DFT results

* Ti2PbC (titanium lead carbide) [#194]: r2SCAN meta-GGA density of states at the Fermi energy 0.51 per eV per atom
* Y6InAl [P4/mmm]: r2SCAN meta-GGA electric field gradient V_zz at In 0.93 ×10²¹ V/m², η_Q(In) 0.00, absolute value of the nuclear quadrupole coupling constant of indium 17.3 MHz, maximum indium nuclear quadrupole resonance (NQR) frequency 2.88 MHz, electric field gradient V_zz at Al -0.19 ×10²¹ V/m², η_Q(Al) 0.00
* Mg2MnF6 (magnesium manganese fluoride) [#136]: r2SCAN+U avg. Bader charge (Mg) 1.80 e, avg. Bader charge (Mn) 1.66 e, avg. Bader charge (F) -0.88 e
* C26H28CdN4O8 [#2]: HSE06 hybrid DFT calculated minimum direct band gap 3.68 eV, calculated SOC-corrected band gap 3.68 eV
* K3AgS4C4N4 [#14]: r2SCAN meta-GGA electron effective mass at 19° from the c axis 1.1 mₑ, effective electron mass in the b direction 1.1 mₑ, m_e* (19° from a*) 2.4 mₑ
* C16H40CuN14 [I4/m]: r2SCAN+rVV10 shifted to the HSE06 gap refractive index in the long-wavelength limit 1.67, electronic part of the relative permittivity (ε_el) 2.79, real part of the complex refractive index at 589 nm 1.71, birefringence Δn at long wavelengths 0.246, birefringence at 589 nm 0.291, Abbe's number 19
* RhK2Te3O12 [#166]: r2SCAN meta-GGA formation energy -1.24 eV per atom
* Ba4SnI4 (barium tin iodide) [#12]: r2SCAN+rVV10 nearest-neighbour Ba–Sn distance 3.33 Å, nearest-neighbour Ba–I distance 3.51 Å
* Sc4NiSi8 [Pmm2]: r2SCAN meta-GGA Sc 3d orbital occupancy per atom 2.1, centroid of the occupied Sc 3d PDOS (E_F = 0) -2.18 eV, Ni 3d orbital occupancy per atom 8.9, centroid of the occupied Ni 3d PDOS (E_F = 0) -3.07 eV, Si 3p orbital occupancy per atom 2.9, centroid of the occupied Si 3p PDOS (E_F = 0) -3.55 eV
* Ca3MgO4 (calcium magnesium oxide) [#123]: r2SCAN meta-GGA elastic stiffness C11 235 GPa, elastic stiffness C12 65.4 GPa, elastic stiffness C13 64.1 GPa, elastic stiffness C33 243 GPa, elastic stiffness C44 86.4 GPa, elastic stiffness C66 87.6 GPa
* Y2ZrTe4 [C2/m]: r2SCAN+rVV10 optical dielectric constant (real part, 633 nm) 7.3, imaginary part of the dielectric function at 633 nm 8.0
* MgNiIrSn [I-4m2]: r2SCAN meta-GGA optical dielectric constant (real part, 633 nm) -1.9, imaginary part of the dielectric function at 633 nm 16
* CsRb2MoF6 (cesium rubidium molybdenum fluoride) [#14]: r2SCAN+U net magnetic moment μ 0.30 Bohr magnetons per atom
* CuReCl6 (copper rhenium chloride) [#12]: r2SCAN+rVV10 ω_p 0.66 eV, √⟨v_F²⟩ 1.32 ×10⁵ m/s, ρ·λ 159 ×10⁻¹⁶ Ω m², minimum plasma frequency 0.43 eV, maximum plasma frequency 0.91 eV, resistivity–mean free path product along the best axis 91.1 ×10⁻¹⁶ Ω m²
* Hf3Zr3GeSb2 [P-62m]: r2SCAN meta-GGA absorption cross section per particle volume (C_abs/V) for a small sphere immersed in water, 400 to 700 nm 17 μm²/μm³, absorption cross section per particle volume (C_abs/V) for a small sphere immersed in water, 700 to 1350 nm 3.4 μm²/μm³
* Ba-Al-Sn compound Ba4Al3Sn [#25]: r2SCAN meta-GGA Ba 5d contribution to N(E_F) in states per eV per Ba atom 0.52, Al 3p contribution to N(E_F) in states per eV per Al atom 0.59, Sn 5s contribution to N(E_F) in states per eV per Sn atom 0.006, Sn 5p contribution to N(E_F) in states per eV per Sn atom 0.19
* CsMgMnBr5 (cesium magnesium manganese bromide) [#15]: r2SCAN+U+rVV10 hole effective mass at 2 degrees from the direction perpendicular to the bc plane 4.7 mₑ, effective hole mass along a direction tilted 2° from the c axis 11 mₑ, m_h* (∥ b) 44 mₑ
* C22H20Mn2N4O12P2 [P-1]: r2SCAN+rVV10 atomic volume 10.3 Å³ per atom
* Ba2RhBi6 [P-3m1]: r2SCAN+rVV10 avg. Bader charge (Ba) 1.23 e, avg. Bader charge (Rh) -0.60 e, avg. Bader charge (Bi) -0.31 e
* ZrNbAl2 [P4/mmm]: r2SCAN meta-GGA density of states at the Fermi energy 0.50 per eV per atom
* Sc6Ge2SbTe3 [#12]: r2SCAN meta-GGA formation energy -1.22 eV per atom
* Li2Rh3B2 (lithium rhodium boride) [#55]: r2SCAN meta-GGA interband ε_2 at 3 eV 9.9, interband ε_2 at 5 eV 8.1
* Li-Ho-Sn compound LiHoSn [#186]: r2SCAN meta-GGA (remark: metallic, and in good metals electrons carry most of the heat) B/G 1.24, longitudinal acoustic velocity 4.15 km s⁻¹, transverse sound velocity 2.59 km s⁻¹, Debye velocity 2.85 km s⁻¹, Debye temperature (Θ_D) 300 K, minimum lattice thermal conductivity 0.65 W/m·K
* Cr-Fe-Al compound CrFe3Al2 [#65]: r2SCAN meta-GGA atomic volume 12.1 Å³ per atom